Computed values

transition-state theory on rev-vdW-DF2//r2SCAN+rVV10 (no better than guessing on published processes) predicts that the initial uptake of (cyclopentadienyl)tris(dimethylamido)hafnium after the inhibitor 1,3-dimethylimidazol-2-ylidene (100 Pa; a layer with a one-molecule gap in each cell wherever it stays, which leaves SiO2 with none) on pristine Cu(111) compared to a-SiO2 with a surface OH density of 4.1 per nm² (precursor at 10 Pa) (remark: this method missed its lab check on sticking probabilities; first steps on ideal surfaces, not a film's selectivity; one patch of a glass that a learned potential made; the slab has a lower form; this approach missed its lab check on selectivity; uptake on Cu(111) is rough; uptake on SiO2 may be too high) has a base-10 logarithm of the uptake rate on Cu(111) relative to SiO2 at 150 °C of -17.7, a base-10 logarithm of the uptake rate on Cu(111) relative to SiO2 at 250 °C of -15.6 and a base-10 logarithm of the uptake rate on Cu(111) relative to SiO2 at 350 °C of -14.1.